Compound & Symmetry & System & Method & Result \\
\hline
Cd1 S6 Zn5 & P3m1 & under an applied pressure of 1.5 GPa & PBE+D3(BJ) & calculated band-gap energy 1.9 eV \\
Al1 Ga1 In1 Sb3 & P3m1 & - & PBE+D3 & E_f -0.1 eV/atom \\